| Formula | Space group | System | Theory | Remark | Result |
|---|---|---|---|---|---|
| hydroxylated monoclinic HfO2(-111), with 2.3 terminal OH, 2.3 bridging OH and 2.3 H2O per nm² | - | O atom (bonded to C, and to Hf of the surface) of intact adsorbed acetic acid, coverage 0.76 per nm² | HSE06 ΔSCF on r2SCAN+rVV10 geometries | its lab check passed, but had no case like this; at best metastable, as a reacted form is lower | O 1s core ionization energy (relative to the vacuum level of the surface with no adsorbate, calibrated using one experimental peak) 537.44 eV; O 1s binding energy shift relative to the substrate peak 2.72 eV |
| amorphous Ga2O3 (a-Ga2O3) | - | O atom (bonded to 3 Ga; 2.44 Å from the defect) at an O vacancy (charge +2; the missing O was bonded to 3 Ga; nearest metals Ga at 1.4 Å, Ga at 2.0 Å, Ga at 2.3 Å, Ga at 2.7 Å and Ga at 3.3 Å) | HSE06 on r2SCAN geometries | such values missed their lab check; a learned potential made the glass | C_Q(¹⁷O) 6.43 MHz |
| reaction Ru(C2H5)Cp(CO)2* → Ru(cyclo[CCHCHCHCH])(C2H5)(CO)2* + H* on Ru(0001) precovered with 10.1 O per nm² | - | supercell area of 1.59 nm² | harmonic transition-state theory on optB88-vdW//rev-vdW-DF2 | the same calculation in rev-vdW-DF2 missed its lab check on clean surfaces' barriers; may be too fast, as any rise to the separated fragments isn't counted | log10 of the rate constant of the forward reaction in s⁻¹ at 200 °C 4.3 |
| As in place of one Ti atom 3.1 Å below the Si/Ti-terminated TiSi(210) surface | - | axes b < c < a, As relaxes off the site | rev-vdW-DF2 | this method missed its lab check on pure metals | ΔE for host + AsH3(g) → host with As in place of one Ti + 3/2 H2(g) + Ti(s) 2.42 eV; solute segregation energy (zero at the corresponding site 5.1 Å deep, negative where this site is more stable) -0.62 eV |
| Si (001) (2×1 phase, H-capped elsewhere) | - | band of the scissor of SiH2 bonded to Cl and Ge (one mode per cell) at the reacting site after the step SiH2Cl2(g) → SiH2Cl* + Cl* (at neighbouring atoms of two dimers in one row (bare Ge and bare Ge)), 2.4 nm² surface cell | r2SCAN+rVV10 | not checked against measurements; the product may have lower forms | IR intensity per cell with the field normal to the surface 8.4 km/mol |
| amorphous In-Ga-Zn-O (In:Ga:Zn = 1:3:2) | - | O atom (bonded to 2 Ga and 1 Zn; 2.94 Å from the defect) at an O vacancy (charge +2; the missing O was bonded to 1 In and 2 Ga; nearest metals In at 2.2 Å, Ga at 2.4 Å, Ga at 2.8 Å, Ga at 2.9 Å and Zn at 3.0 Å) | r2SCAN meta-GGA | such values missed their lab check; a learned potential made the glass | C_Q(¹⁷O) 5.41 MHz; EFG asymmetry parameter η 0.09 |
| breaking of the In-As bond in a cluster model of InAs, In(OH)2(H2O)-AsH2, on reaction with HF in the aqueous phase | - | 4 extra explicit H2O, [etchant] = 1 M, incoming ligand coordinates to the metal first | r2SCAN-D4/SMD//B3LYP-D4 | this method missed its lab check; includes the metal's uptake of water; the metal may hold too few waters | ΔG_RC relative to isolated reactants (T = 25 °C) -35.9 kJ/mol; ΔG of the first intermediate (bond unbroken, new non-aqua ligand on the metal) vs. separated reactants at 25 °C -8.4 kJ/mol; Gibbs free energy of TS2 (3 H transfers) relative to the separated reactants at 25 °C 42.8 kJ/mol; relative Gibbs energy ΔG of INT2 (bond uncleaved, incoming non-water group bound to the metal, 25 °C, separated reactants as zero) 0.4 kJ/mol; relative Gibbs energy of TS3 (In-As scission, 25 °C, separated reactants = 0) 10.3 kJ/mol; Gibbs free energy change from the separated reactants to the product complex at 25 °C 1.4 kJ/mol |
| amorphous MgSiO3 | - | reaction Si-O + H2 → Si-H + H-O of one molecule with one Si-O bond, at one 1.73 Å bond picked as typical, with the attacked Si bonded to 4 O, and the leaving O to 2 Si and 1 Mg at angles of 94° and 158° to the bond | r2SCAN+rVV10 | this method missed its lab check on reaction energies; a learned potential made the glass; other bonds change too; the search is unsure in glasses with a metal | ΔE_rxn (vs. free molecule + empty glass, negative = favourable) 1.77 eV |
| rocksalt PbSe | - | Li interstitial defect | r2SCAN+rVV10 | - | Bader charge of the Li atom in charge state +1 0.87 e |
| structurally distorted (100)-oriented cubic TaN with a bare surface | - | Mg atom (bonded to 7 C, and to N of the surface) of intact adsorbed MgCp2, 0.65 nm⁻² coverage | PBEsol ΔSCF on r2SCAN+rVV10 geometries | its lab check passed, but had no case like this; the thin slab distorts; the surface is metastable, as it has a lower form; partly dissociated, with a bond stretched by over 18%; the slab is probably too thin, so it may be 0.4 eV off; its calibration, in a metal, may not carry over | Mg 2p3/2 BE (vs. E_F, one-point calibration to experiment) 51.18 eV |
| low-density a-InGaZnO4 model with ρ = 5.24 g·cm⁻³ | - | O atom (bonded to 1 In, 1 Ga and 2 Zn; 3.17 Å from the defect) at an O vacancy with one H 4.2 Å away (charge -1; as H on metal; the missing O was bonded to 2 In and 1 Zn; the metals nearest to the vacant site are In at 1.6 Å, In at 1.8 Å, Zn at 2.2 Å, Zn at 2.6 Å and In at 3.4 Å) | LAK on r2SCAN geometries | such values missed their lab check; a learned potential made the glass; metals trap two of the electrons, and in HSE06 such forms are almost never as stable as charge +1 | C_Q(¹⁷O) 2.96 MHz |
| CSi | F-43m, No. 216 | He interstitial at the C-core 90° Shockley partial dislocation, Burgers vector 1/6⟨112⟩, line along ⟨110⟩, glide plane (111), core structure: glide set, with the double-period reconstruction, one defect per 12.3 Å of line | dielectric-dependent r2SCAN hybrid on r2SCAN geometries | the same calculation in r2SCAN missed its lab check in Si | defect–dislocation interaction energy at defect charge q = 0, with attraction counted as positive 1.18 eV |
| reaction cyclo[CCHCH2CHCHCHCHCH]* → cyclo[CCCH2CHCHCHCHCH]* + H* on Al/Cu-terminated θ-CuAl2(101) | - | - | RPBE//rev-vdW-DF2 | not checked against measurements | ΔE_rxn (species adsorbed separately) 0.05 eV |
| surface obtained from clean α-Al2O3(1-102) by exchanging 0.8 O/nm² for 2 F apiece | - | 1.22 nm² supercell | r2SCAN+rVV10 | from a provisional projection | avg. ICOHP (Al–O back bonds, intact), before modification, surface Al binding 1 added F -4.61 eV; post-modification mean ICOHP of surviving back bonds to O at surface Al bonded to 1 added F -5.13 eV |
| RP-phase Ba4Zr3O10 | - | (001) film, 0% biaxial strain, Cmce, axes of the ideal Ruddlesden-Popper cell with a ≤ b | DFT-LDA | the same calculation in PBEsol on the r2SCAN+rVV10 structure missed its lab check; its symmetry isn't settled | high-frequency dielectric constant along a 4.74; optical dielectric constant along the b axis 4.74; optical permittivity ε_∞ along c 4.77 |
| bixbyite O3Y2 | - | complex of substitutional Ca on the Y site and substitutional Al on the Y site, charge 0, spin 1/2, on the Y site with 6 O at a mean 2.28 Å and the Y site with 6 O at a mean 2.28 Å, about C1 symmetry, nucleus: Ca with 6 O at 2.33 to 2.55 Å, part of the defect, 2.37 Å from the atom with the most spin | DD-PBE0 on HSE06 geometries | a lower, rearranged state exists; the isotropic part lacks core polarization | A_iso(⁴³Ca) 2.61 MHz; anisotropic ⁴³Ca hyperfine constant b (A∥ = a + 2b) -0.15 MHz |
| wurtzite-type Al0.67Sc0.33N(0001) capacitor with Ti-terminated TiN(111) electrodes at zero bias | - | 8 cation planes thick, ordered alloy with zigzag chains of the rarer cation, rock-salt TiN strained to fit the film, abrupt single-domain model, with 1/3 H added for each outermost cation at its top interface, polarized away from the top interface, at the interface that the polarization points away from | r2SCAN+rVV10 | not checked against measurements; the electrode is strained by up to 5.6% | interfacial H–Ti contact density (H in the film, Ti in the electrode) 10.9 per nm²; shortest contact distance between film H and electrode Ti atoms 1.74 Å; average contact length d_avg from hydrogen in the film to titanium in the electrode 1.81 Å; interfacial N–Ti contact density (N in the film, Ti in the electrode) 25.3 per nm²; shortest contact distance between film N and electrode Ti atoms 2.25 Å; average contact length d_avg from nitrogen in the film to titanium in the electrode 2.35 Å |
| oxygen vacancy near the a-La2O3/a-SiO2 interface | - | a-La2O3 side, 6.1 Å from interface 1, site with 4 La nearest neighbors | HISS | one site in one model; shallow levels aren't counted; a nearby site is lower; a lower state of another sort isn't counted; includes a wider rearrangement of the stack; a lower structure may be missing | preferred charge state for a Fermi level at the valence band top of amorphous La2O3 2 e; thermodynamically stable charge state for E_F at the a-La2O3 CBM -1 e |
| electron-impact dissociative attachment of TaCl4(NiPr2) gas forming TaCl3(NiPr2) and Cl⁻ | - | - | ωB97M-V//ωB97X-D3(BJ) | not checked against measurements | thermochemical onset at 0 K 0.00 eV |
| isolated Ti atom on substrate-free 1T-ZrS2 single layer with a cross-layer S vacancy pair on nearest-neighbour top and bottom sites | - | - | r2SCAN+rVV10 | not checked against measurements; the empty opening is metastable; assumes that the spin changes freely | through-sheet diffusion barrier from where the atom lands 1.43 eV |
| 3-atom tin cluster adsorbed on the α-cristobalite SiO2(101) surface bearing 2.4 trimethylsiloxy and 2.4 OH groups per nm² | - | lowest-energy isomer identified, without surface reaction | r2SCAN+rVV10 | this method missed its lab check; may include a change of the surface itself; an atom lies within the surface | cohesive energy per atom of the adsorbed cluster, including its bonding to the surface, vs. free atoms (positive = bound) 2.00 eV |
| amorphous In-Ga-Zn oxide (In:Ga:Zn = 2:1:3) | - | O atom (bonded to 1 In, 1 Ga and 2 Zn at 1.88 to 2.23 Å), defect-free, quenched sample 4 | r2SCAN with semicore states | such values missed their lab check; a learned potential made the glass | C_Q(¹⁷O) 2.72 MHz |
| monoclinic ZrO2 | P21/c | Ti on Zr's site next to interstitial O, charge -1, spin 1/2, about C1 symmetry, nucleus: O with 1 O at 2.04 Å and 3 Zr at 2.09 to 2.22 Å, 2.04 Å from the atom with the most spin | r2SCAN on HSE06 geometries | this charge is never the stable one | ¹⁷O C_Q -4.29 MHz; N↑ − N↓ in the atom's Voronoi cell 0.390 electrons |
| hexagonal La2O3 | P-3m1, No. 164 | complex of substitutional Y on the La site and substitutional Y on the La site, charge +1, spin 1/2, about Cs symmetry, nucleus: La with 7 O at 2.37 to 2.71 Å, 4.34 Å from the atom with the most spin | r2SCAN on HSE06 geometries | - | N↑ − N↓ in the atom's Voronoi cell 0.002 electrons |
| Mo(N(CH3)2)4 adsorbed on Mo(321) precovered with 3.0 N(CH3)2 per nm² | - | supercell area of 1.67 nm² | optB88-vdW//rev-vdW-DF2 | the same calculation in rev-vdW-DF2 missed its lab check on clean surfaces; an adsorbed state may be short-lived | change in adsorption energy relative to the clean surface (positive = weaker binding) 2.18 eV |
| CNH on the mixed silicon/titanium-terminated Ti5Si3 (0001) surface | - | - | r2SCAN+rVV10//rev-vdW-DF2 | the same calculation in rev-vdW-DF2 missed its lab check; run without spin, with rev-vdW-DF2's change with spin added; the program warned about an electronic state; an adsorbed atom has sunk below the surface | formation energy relative to CH4(g), NH3(g) and H2(g) 0.05 eV |
| TiSi2 | Cmcm | S trapped at a vacancy of Si, the lowest of the inequivalent Si sites, S next to 8 Si and 4 Ti, including the vacancy's formation, S taken from S2 gas, removed Si referred to the pure element | RPBE on rescaled r2SCAN geometries | not checked against measurements | energy of solution ΔE_sol (ZPE not included) 0.58 eV; zero-point-corrected dissolution energy (zero-point term from r²SCAN) 0.60 eV |
| Ge | Fd-3m, No. 227 | Fe replacing Ge at a full screw dislocation, Burgers vector 1/2⟨110⟩, line along ⟨110⟩, core structure: glide set, reconstructed with a double period, one defect per 16.1 Å of line | r2SCAN meta-GGA | this method missed its lab check in Si | defect–dislocation interaction energy at defect charge q = 0, with attraction counted as positive 0.87 eV |
| brookite TiO2 with 2 Ca for Ti and 2 O vacancies in 8 formula units | - | most favorable arrangement found, P1 symmetry, no external stress | r2SCAN+rVV10 | not checked against measurements; the brookite cell is probably only metastable; the brookite cell is partly reconstructed; the brookite cell's phonons weren't tested | smallest of the lattice parameters a, b and c 5.181 Å; intermediate lattice parameter 5.624 Å; largest of the lattice constants a, b and c 9.634 Å; volume per f.u. 34.60 Å³; Δr_max from ideal atomic positions 1.26 Å |
| amorphous In-Ga-Zn-O (In:Ga:Zn = 1:3:6) | - | In atom (neighbours O at 2.10, 2.20, 2.25 and 2.27 Å; H at 1.78 Å; nearest metal Zn at 2.95 Å; 1.78 Å from the defect) at an O vacancy holding one H (charge -1; as H on metal; the missing O was bonded to 1 In, 1 Ga and 2 Zn; nearest metals Zn at 1.5 Å, Ga at 1.7 Å, Zn at 2.0 Å, In at 2.6 Å and Ga at 3.5 Å) | r2SCAN meta-GGA | not checked against measurements; a learned potential made the glass; metals trap two of the electrons, and in HSE06 such forms are almost never as stable as charge +1; without the cell's charged background, about 0.2 eV higher per unit of positive charge; with the core hole its sign may differ | initial-state In 1s core-level shift (CLS) from the mean In binding energy in the defect-free film 0.09 eV; defect-induced initial-state shift in the In 1s binding energy of the same atom -0.20 eV |
| alpha-quartz GeO2 | P3121, No. 152 | complex of a H interstitial defect and substitutional N on the O site, q = +1, S = 1/2, approximately C1 symmetry | r2SCAN on HSE06 geometries | - | summed spin population Σρ(Ge) -0.02 electrons; summed spin population Σρ(H) 0.04 electrons; summed spin population Σρ(N) 0.84 electrons; summed spin population Σρ(O) 0.14 electrons |
| the reactant complex of the gas-phase protolysis Sc(N(CH3)2)3 + HCOOH → Sc(N(CH3)2)2(HCOO) + HN(CH3)2 | - | singlet | PBE0-D3(BJ)//ωB97X-D3(BJ) | not checked against measurements | H − H(separated reactants) at 298 K -58.5 kJ/mol |